Computed values

At the ωB97M-V//r2SCAN+rVV10 level, CF2 adsorbed on α-cristobalite SiO2(101) with 4.9 OCH3 per nm² (coverage 0.61 per nm², reacted: C2H3F2 (with CH3 from the surface, on O)) (remark: not checked against measurements; other products may be lower) shows a ΔE_ads, reactive, from the gas phase (exothermic < 0) of -3.54 eV.

At the RPBE-D3//r2SCAN+rVV10 level, BCl3 adsorbed on bare Si(111), with adatoms and rest atoms (2×2) (coverage 0.65 per nm², reacted: split into BCl2 (on Si) and Cl (on Si), 1 B-Cl bond opened) (remark: the same calculation in r2SCAN+rVV10 missed its lab check; other products may be lower) shows a ΔE_ads, reactive, from the gas phase (exothermic < 0) of -1.68 eV.

According to rev-vdW-DF2//r2SCAN+rVV10, clean monoclinic HfO2(001) substrate after F2 adsorption (coverage 0.95 per nm², reacted: split into 2 × F (on Hf), 1 F-F bond opened) (remark: not checked against measurements; the surface is metastable, as it has a lower form) has a ΔE_ads, reactive, from the gas phase (exothermic < 0) of -6.13 eV.

At the HSE06-D3//r2SCAN+rVV10 level, GaMe3 adsorbed on bare β-Si3N4(10-10) (coverage 0.76 per nm², reacted: split into GaCH3 (on N) and 2 × CH3 (on Si), 2 Ga-C bonds opened) (remark: not checked against measurements; other products may be lower) shows a ΔE_ads, reactive, from the gas phase (exothermic < 0) of -7.56 eV.

At the rev-vdW-DF2//r2SCAN+rVV10 level, GaEt3 adsorbed on bare rutile SnO2(110) (coverage 0.78 per nm², reacted: split into GaC4H10 (on O) and C2H5 (on O), 1 Ga-C bond opened) (remark: not checked against measurements; electrons probably enter the slab's conduction band, so it's sensitive to the cell and method; depends on the slab's thickness; other products may be lower) shows a ΔE_ads, reactive, from the gas phase (exothermic < 0) of -3.79 eV.

At the HSE06-D3//r2SCAN+rVV10 level, SiH2I2 adsorbed on the hydroxylated bixbyite In2O3 (111) surface (3.4 bridging OH nm⁻²) (coverage 0.56 per nm², reacted: split into SiH2 (on O) and 2 × I (on In), 2 I-Si bonds opened) (remark: not checked against measurements; other products may be lower) shows a ΔE_ads, reactive, from the gas phase (exothermic < 0) of -4.10 eV.

At the rev-vdW-DF2//r2SCAN+rVV10 level, ZnEt₂ on the pristine GaP(110) surface (coverage 0.80 per nm², reacted: split into ZnC2H5 (on P) and C2H5 (on Ga), 1 Zn-C bond opened) (remark: the same calculation in r2SCAN+rVV10 missed its lab check; other products may be lower) shows a ΔE_ads, reactive, from the gas phase (exothermic < 0) of -1.55 eV.

At the RPBE-D3//r2SCAN+rVV10 level, W(NtBu)2(NMe2)2 adsorbed on bare AlN(10-10) (coverage 0.59 per nm², reacted: split into WC10H24N3 (on Al and N) and C2H6N (on Al), 1 W-N bond opened) (remark: not checked against measurements; other products may be lower) shows a ΔE_ads, reactive, from the gas phase (exothermic < 0) of -4.66 eV.

According to rev-vdW-DF2, SF6 adsorbed on the clean Ni(111) surface (coverage 1.20 per nm², reacted: split into SF3 (on Ni) and 3 × F (on Ni), 3 S-F bonds opened) (remark: the same calculation in r2SCAN+rVV10 missed its lab check; other products may be lower) has a ΔE_ads, reactive, from the gas phase (exothermic < 0) of -2.65 eV.

According to ωB97M-V//r2SCAN+rVV10, SiH3(NMe2) adsorbed on hydroxylated monoclinic ZrO2(001), with 7.5 bridging OH per nm² (coverage 0.93 per nm², reacted: SiC2H10N (with H from the surface, on O and Zr)) (remark: not checked against measurements; other products may be lower) has a ΔE_ads, reactive, from the gas phase (exothermic < 0) of -1.24 eV.

At the RPBE-D3//r2SCAN+rVV10 level, Cl2 on hydroxylated wurtzite-phase ZnO(0001) carrying 5.6 μ-OH groups per nm² (coverage 0.92 per nm², reacted: split into Cl (on Zn) and Cl (on O and Zn), 1 Cl-Cl bond opened) (remark: not checked against measurements; the slab has an unscreened polarization field; other products may be lower) shows a ΔE_ads, reactive, from the gas phase (exothermic < 0) of -2.04 eV.

At the RPBE-D3//r2SCAN+rVV10 level, Ge(100)-(2×1) with one H on each dimer atom and adsorbed NO (coverage 0.78 per nm², reacted: its N on 2 Ge, inserted into a surface bond, and in the surface 1 Ge-Ge bond opened) (remark: not checked against measurements; other products may be lower) shows a ΔE_ads, reactive, from the gas phase (exothermic < 0) of -0.46 eV.

According to rev-vdW-DF2//r2SCAN+rVV10, HBr adsorbed on GaN(10-10), with one NH2 on each top Ga and one H on each top N (coverage 1.01 per nm², reacted: split into Br (unbound) and H (on N), 1 Br-H bond opened) (remark: not checked against measurements; other products may be lower) has a ΔE_ads, reactive, from the gas phase (exothermic < 0) of -1.66 eV.

According to RPBE-D3//r2SCAN+rVV10, Si2H6 adsorbate on the clean (110) face of rutile-structured TiO2 (coverage 0.87 per nm², reacted: split into 2 × SiH3 (on O), 1 Si-Si bond opened) (remark: not checked against measurements; electrons probably enter the slab's conduction band, so it's sensitive to the cell and method; depends on the slab's thickness; other products may be lower) has a ΔE_ads, reactive, from the gas phase (exothermic < 0) of -2.14 eV.

At the ωB97M-V//r2SCAN+rVV10 level, NH2 adsorbed on GaAs(110) carrying a single OH on every top-layer Ga and a single H on every top-layer As (coverage 0.74 per nm², reacted: NH3 (with H from the surface, unbound)) (remark: not checked against measurements; the surface is metastable, as it has a lower form; other products may be lower) shows a ΔE_ads, reactive, from the gas phase (exothermic < 0) of -2.14 eV.